Calculated properties

monoclinic HfO2 (P21/c), hafnium–oxygen divacancy, on O bonded to 3 Hf at 2.08 Å on average, magnetization 1 μB per cell at charge -1 and 0 μB per cell at charge -2 / HSE06 (remark: one charge is never the lowest (negative U); the carrier changes its orbital on the way; the host also self-traps holes; from an extrapolated curve; such barriers missed their lab check, and real ones can be far lower) / classical h⁺ capture barrier (CCD curve crossing, q_initial = -2) 0.00 eV
cubic Y2O3 (Ia-3), Ti on Y's site, on the Y site with 6 O neighbours at a mean 2.28 Å, net spin 0 μB at charge +1 and 1 μB at charge 0 / HISS (remark: such barriers missed their lab check, and real ones can be far lower) / classical thermal barrier for electron capture from the 1D configuration-coordinate model, starting charge state +1 0.27 eV / activation barrier for capture of an electron at charge +1, Marcus model 0.26 eV
GaN (gallium nitride), Al dopant on a Ga site paired with a vacancy on the Ga sublattice, total spin moment of 1 μB in the -2 charge state and 0 μB in the -3 charge state / HISS (remark: such barriers missed their lab check, and real ones can be far lower) / classical thermal barrier for electron capture from the 1D configuration-coordinate model, starting charge state -2 0.15 eV / activation barrier for capture of an electron at charge -2, Marcus model 0.17 eV / Marcus barrier for hole capture in charge state -3 1.28 eV
InGaZnO4 (P2/m), Li on Zn's site next to interstitial F, with its cations ordered, net spin 4 μB at charge +2 and 3 μB at charge +1 / DD-r²SCAN (remark: the same atoms are lower as another defect; from an extrapolated curve; such barriers missed their lab check, and real ones can be far lower) / classical thermal barrier for electron capture from the 1D configuration-coordinate model, starting charge state +2 0.62 eV / activation barrier for capture of an electron at charge +2, Marcus model 0.91 eV / classical h⁺ capture barrier (CCD curve crossing, q_initial = +1) 0.05 eV / Marcus barrier for hole capture in charge state +1 0.07 eV
AlAs (aluminum arsenide), O dopant on an As site, total spin moment of 0 μB in the +1 charge state and 1 μB in the 0 charge state / HISS (remark: such barriers missed their lab check, and real ones can be far lower) / classical h⁺ capture barrier (CCD curve crossing, q_initial = 0) 0.71 eV / Marcus barrier for hole capture in charge state 0 0.66 eV
cubic BN, Cr dopant on a B site, total spin moment of 4 μB in the -1 charge state and 5 μB in the -2 charge state / HSE06 (remark: the carrier changes its orbital on the way; such barriers missed their lab check, and real ones can be far lower) / classical thermal barrier for electron capture from the 1D configuration-coordinate model, starting charge state -1 0.06 eV / activation barrier for capture of an electron at charge -1, Marcus model 0.06 eV
Si, Au on a lattice site paired with interstitial Si, total spin moment of 0 μB in the +1 charge state and 1 μB in the 0 charge state / HSE06 (remark: it has rearranged away from the named sites; one charge is never the lowest (negative U); one vibration describes it poorly; from an extrapolated curve; such barriers missed their lab check, and real ones can be far lower) / classical thermal barrier for electron capture from the 1D configuration-coordinate model, starting charge state +1 0.00 eV / activation barrier for capture of an electron at charge +1, Marcus model 0.00 eV
GaP (gallium phosphide), Rh dopant on a Ga site, total spin moment of 3 μB in the -1 charge state and 2 μB in the -2 charge state / r2SCAN (remark: from an extrapolated curve; such barriers missed their lab check, and real ones can be far lower) / classical thermal barrier for electron capture from the 1D configuration-coordinate model, starting charge state -1 0.04 eV